Simulation summary

When a slab model of the (111) surface of vanadium (V) (thickness ~8 Å, Ti replacing the outermost V atoms) is calculated with GGA-PBEsol, the work function is 3.14 eV. We ran optB88-vdW on AlPt6Y2 (001) (No. 12) (12.0 Å slab) and found that its DOS within ~0.2 eV of E_F is 0.458 states/eV per atom. We ran BEEF-vdW on Al6GaInSb8 (No. 8) and found that its conduction-band effective mass is 0.05 mₑ. When Ti2Br4ICl (Pm) is calculated with r²SCAN+D3(BJ) (remark: doubtful: the cell and its end members may not have kept one structure), the mixing energy relative to TiBr2I and TiBr2Cl in the Ama2 structure is -8.839 meV atom⁻¹. We ran GAM on Zn3Ti3N (No. 227) (remark: doubtful: it includes the strain energy of another functional's geometry) and found that its formation enthalpy is -0.44 eV per atom. We ran GFN1-xTB (tight binding) on an Al-for-In substitution in InTi3S6 (No. 148) (1-in-4 replacement) and found that its DOS within ~0.4 eV of E_F is 2.029 states/eV per atom. When AlB4N3P2 (No. 44) is calculated with GGA-PBEsol, the lattice constant a is 2.981 Å, the unit-cell parameter b is 14.79 Å and the cell length c is 4.185 Å. When a Co-for-Al substitution in AlTi3C (No. 12) (1-in-7 replacement) is calculated with GGA-PBEsol, the DOS within ~0.4 eV of E_F is 0.645 states/eV per atom, the DOS spin polarization near E_F is 0.62 %, the total magnetization of the cell is 0.998 μB and the max. atomic spin moment m_s is 1.177 μB. We ran MACE-MPA-0 (machine-learned potential) on GaNiPtSc (No. 186) and found that its compression modulus is 126 GPa. When an As-for-O substitution (2-fold site) in wolframite-type indium vanadate (1-in-16 replacement) is calculated with HSE, the calculated largest eigenvalue gap in the neighborhood of the Fermi level is 1.997 eV, the calculated energy separation between the highest filled and lowest empty states is 1.997 eV, the total magnetization of the cell is 1 μB and the max. atomic spin moment m_s is 0.842 μB. When Br substituting for Se (site 5 of 6) in MgCdSe2 (Cm) (1 in 18) is calculated with r²SCAN, the lattice constant a is 15.87 Å, the unit-cell parameter b is 4.307 Å, the cell length c is 10.22 Å, the average distance from the dopant site to its 4 nearest neighbors is 2.859 Å and the lattice volume change on a per-atom basis is 1.871 %. When Pd2Si (Fm-3m) is calculated with HISS, the DOS within ~0.2 eV of E_F is 0.489 states/eV per atom and the average band velocity magnitude at E_F is 6.744 10⁵ m/s. We ran GGA-PBEsol on Sc substituting for Y (site 1 of 3) in Y5Ag (P4/mmm) (1 in 20) and found that its substitution energy E_sub is 0.12 eV. We ran r²SCAN on a neutral Te antisite on the Pb site (site 2 of 2) in Pb2TeO5 (No. 2) (32-atom supercell, referenced to the pure elements) and found that its defect formation energy is 0.35 eV. We ran rVV10 on an ultrathin sheet of platinum ditelluride (PtTe2) (No. 12) (2L) and found that its cleaving energy is 0.52 J/m2. We ran HSE on NiCoZrHf (No. 38) (remark: doubtful: it includes the strain energy of another functional's geometry) and found that its formation enthalpy is -0.27 eV per atom. When C49 hafnium digermanide is calculated with WC (remark: doubtful: it includes the strain energy of another functional's geometry), the formation enthalpy is -0.55 eV per atom. When the neutral Ru vacancy (site 3 of 4) in Al2RhRu2Ta (No. 99) (calculated in a cell of 48 atoms) is calculated with r²SCAN, the average outward displacement of the defect's nearest neighbors is 0.010 Å and the maximum host-atom displacement Δr_max is 0.082 Å. We ran GGA-PBEsol on Tl5F3Br2 (No. 12) (remark: without LO-TO splitting) and found that its highest-frequency Γ mode without LO–TO splitting is 218 1/cm. We ran HSE06+D3 on Ba5Pb3O8 (I4mm) (remark: doubtful: the cell and its end members may not have kept one structure) and found that its mixing energy relative to PbO and BaO in the P4/nmm structure is -7.207 meV atom⁻¹. We ran HSE on CrPdO4 (110) (No. 109) (6.7 Å slab) and found that its max. atomic spin moment m_s is 1.751 μB. We ran rVV10+SOC on an ultrathin sheet of gadolinium tritelluride (GdTe3) (No. 63) (2L) (remark: doubtful) and found that its DOS within ~0.2 eV of E_F is 0.445 states/eV per atom. We ran MS-PBEl on a Ta-for-Ge substitution in dinickel germanide (Ni2Ge) (No. 194) (with 8.33% tantalum) and found that its DOS within ~0.4 eV of E_F is 0.551 states/eV per atom. When AgY4Cd3 (No. 123) is calculated with r²SCAN, the lattice constant a is 3.699 Å, the cell length c is 14.90 Å, the mass density is 6.520 g/cm3, the average distance from each atom to its closest neighbor is 3.195 Å and the average distance between Cd and its 8 nearest neighbours is 3.231 Å.